Simulation summary

Calculations on tantalum on the zinc site in ZnTe with DD-RSH-CAM yield a nearest-neighbor Ta-Zn distance (charge state -1) of 2.66 Å, a displacement of Ta from the lattice site in charge state -1 of 0.42 Å, a nearest-neighbor Ta-Zn distance (charge state -2) of 2.63 Å and a displacement of Ta from the lattice site in charge state -2 of 0.44 Å.